DFT results

According to HSE06, a vacancy of Ge in alpha-quartz GeO2 (P3121) (charge -1, spin 1/2, about C1 symmetry) (remark: this charge is never the stable one) has a net spin on all the Ge atoms of -0.01 electrons and a net spin on all the O atoms of 1.01 electrons. At the HSE06 level, the Ge(Si)–P(Si) pair in α-quartz silicon dioxide (defect charge 0, electron spin 1/2, point symmetry ~C1) (remark: this charge is never the stable one) shows a net spin on all the Ge atoms of 0.49 electrons, a net spin on all the O atoms of 0.48 electrons, a net spin on all the P atoms of 0.01 electrons and a net spin on all the Si atoms of 0.01 electrons. According to DD-PBE0 on HSE06 geometries, a V(Si) center in zinc-blende SiGe (ordered alloy, +1 charge state, total spin 1/2, near-C3v symmetry) (remark: sensitive to the k-mesh) has a net spin on all the Ge atoms of 0.69 electrons and a net spin on all the Si atoms of 0.32 electrons. At the HSE06 level, Ge on Si's site next to a vacancy of Si in diamond cubic Si (Fd-3m) (charge -1, spin 3/2, about C3v symmetry) (remark: the ground state is unsure) shows a net spin on all the Ge atoms of 0.30 electrons and a net spin on all the Si atoms of 2.70 electrons. At the PBEsol on HSE06 geometries level, a Ge(Zr) center in monoclinic zirconium oxide (P2₁/c, monoclinic) (defect charge +1, electron spin 1/2, point symmetry ~C1) shows a net spin on all the Ge atoms of 0.00 electrons, a net spin on all the O atoms of 1.03 electrons and a net spin on all the Zr atoms of -0.03 electrons. According to DD-PBE0 on HSE06 geometries, a N(Ge) center in germanium (Ge) (spin-1/2 defect with charge 0, symmetry close to C3v, in the experimental host lattice) (remark: probably depends on the cell's size; sensitive to the k-mesh) has a net spin on all the Ge atoms of 0.93 electrons and a net spin on all the N atoms of 0.07 electrons. At the DD-PBE0 on HSE06 geometries level, the Ge(Si)–V(N) pair in β-silicon nitride (P6₃/m, hexagonal) (0 charge state, spin-1/2, at the N site with 3 Si neighbors at an average distance of 1.73 Å, near-Cs symmetry) shows a net spin on all the Ge atoms of 0.09 electrons, a net spin on all the N atoms of 0.31 electrons and a net spin on all the Si atoms of 0.60 electrons. According to HSE06, a Ge(Ti) center in anatase titania (I4₁/amd, tetragonal) (q = +1, S = 1/2, approximate Cs symmetry) has a net spin on all the Ge atoms of -0.01 electrons, a net spin on all the O atoms of 1.05 electrons and a net spin on all the Ti atoms of -0.04 electrons.